Computed values

## hexagonal Os2B [P6_3/mmc, #194]
r2SCAN results
mean atomic volume: 12 Å³/atom

## hexagonal NdB3N4 [P-62c, #190]
r2SCAN results
mean atomic volume: 9 Å³/atom

## cubic Sr2BiAlO6 [Fm-3m, #225]
HSE06 results
calculated band gap Eg: 1.9 eV

## tetragonal Ni3Ga3Al [I4_1/acd, #142]
r2SCAN results
compression modulus: 156 GPa

## (01-18)-oriented rhombohedral Ca2PbZrO6 surface [R-3, #148]
r2SCAN results
surface energy: 1.0 J/m²

## monoclinic Ni13Fe2O16 [C2/m, #12]
HSE06 results
site magnetic moment (max.): 3.96 μB
spontaneous magnetization: 0.00 T
lowest energy among non-FM spin configurations, referenced to FM: -95 meV per magnetic atom

## cubic HfTiFe2 [Fm-3m, #225]
r2SCAN results
mean atomic volume: 14 Å³/atom

## KBa3Si5B7O24 [P3]
r2SCAN results
mean atomic volume: 12 Å³/atom